| Crystal | Space group | Case | observed | Functional | Remark | Result |
|---|---|---|---|---|---|---|
| tetragonal ScAg2Si2 | #139 | - | - | SevenNet-l3i5 (machine-learned potential) | - | G_H 19.81 GPa; VRH Young's modulus 55.80 GPa; elastic stiffness c11 114.5 GPa; elastic stiffness c12 97.57 GPa; elastic stiffness c13 85.73 GPa; elastic stiffness c33 149.5 GPa |
| orthorhombic W3Rh5 | #38 | 4.5 GPa | - | PET-OMat-S (machine-learned potential) | without LO-TO splitting | highest optical phonon frequency at Γ 254 1/cm |
| orthorhombic ZnAgIn2Al6 | #38 | - | - | DFT (PBEsol) | - | calculated density 4.889 g/cm³; ⟨d_NN⟩ 2.659 angstrom; cell length a 5.665 angstrom; lattice constant b 5.678 angstrom; unit-cell edge length c 11.93 angstrom; average distance d_avg from Zn to the 5 nearest atoms 2.589 angstrom |
| monoclinic TiW2NbC2 | #6 | - | - | r2SCAN meta-GGA | - | calculated bandgap energy 0.0 eV |
| monoclinic CdHgZn4Se2Te4 | #5 | - | - | DFT-LDA | doubtful: the gap is so narrow that the bands may be inverted | electron effective mass 0.04 m0 |
| monoclinic MgPb5SSe5 | #10 | +3% (001) biaxial strain | - | PET-OMat-S (machine-learned potential) | - | average volume per atom 29 Å³/atom |
| orthorhombic BaLa2Zn2 | #65 | - | - | HSE12s | - | lowest ω_opt(Γ) (< 0 if imaginary) 25.25 1/cm |
| orthorhombic Ga3B2P5 | #44 | - | - | r2SCAN+rVV10 | doubtful | electron effective mass 0.37 m0 |
| FeSi | Pm-3m | at 3 GPa | FeSi (ε, P213) at ambient pressure: Debye temperature 494 K (powder, 300 to 850 K, from temperature dependence of Mössbauer absorption area, Mössbauer f-factor) | r2SCAN meta-GGA | - | elastic stiffness c44 119.5 GPa; Poisson's ratio (Hill) 0.290; longitudinal sound velocity v_l (polycrystalline) 8.227 km/s; transverse elastic wave velocity in the polycrystal 4.472 km/s; Θ_D (elastic) 688.5 K |
| GaMg2Ge | R3m | - | - | DFT (PBEsol) | - | incompressibility 47 GPa |
| tetragonal Ag2NiSn | #123 | - | - | MACE-MPA-0 (machine-learned potential) | - | elastic stiffness c44 27.07 GPa; Poisson's ratio (Hill) 0.378 |
| tetragonal Cr8Al3C | #89 | - | - | DFT (PBEsol) | without LO-TO splitting | highest optical phonon frequency at Γ 648 1/cm |
| monoclinic YSc2In3Se6 | #12 | - | - | r2SCAN meta-GGA | - | average volume per atom 27 Å³/atom |
| monoclinic GeSi4 | #12 | - | - | PET-OMAD-S (machine-learned potential) | - | Θ_D (elastic) 484.7 K |
| cubic MgScRh4 | #216 | in the MgLaRh4 lattice | - | DFT (PBEsol) | - | DOS within ~0.2 eV of E_F 0.863 states/eV per atom; ħω_p (directional average) 4.239 eV; ρ_0λ averaged over transport directions 11.88 10⁻¹⁶ Ω m² |
| orthorhombic SnPb4S2Se3 | #44 | - | - | DFT (PBEsol) | - | calculated bandgap energy 0.0 eV |
| trigonal BaSrAg2P2 | #164 | - | - | r2SCAN meta-GGA | without LO-TO splitting | highest optical phonon frequency at Γ 229 1/cm |
| monoclinic Ca3AlGa2Si2TaO14 | #5 | - | - | HSE06 hybrid DFT | - | calculated bandgap energy 6.0 eV |
| CsCl-type LiPd | #221 | (111) in-plane biaxial strain of +3%, no out-of-plane cell relaxation | - | HSE06 hybrid DFT | - | calculated bandgap energy 0.0 eV |
| orthorhombic VRuPtPd | #47 | in the TaRuPtPd lattice | - | DFT (PBEsol) | without LO-TO splitting | highest optical phonon frequency at Γ 197 1/cm |
| orthorhombic TiGeO4 | #26 | - | - | DD-r2SCANH | - | calculated bandgap energy 5.4 eV |
| monoclinic RbCdIrBr4Cl2 | #5 | - | - | DFT (PBEsol) | - | electron effective mass 2.41 m0 |
| ScNbCr4 | F-43m | - | - | HSE06 hybrid DFT | without LO-TO splitting | highest optical phonon frequency at Γ 362 1/cm |
| Sn2GeSi | P-4m2 | -1.5% biaxial strain in the (001) plane | - | DFT (PBEsol) | - | calculated bandgap energy 0.0 eV |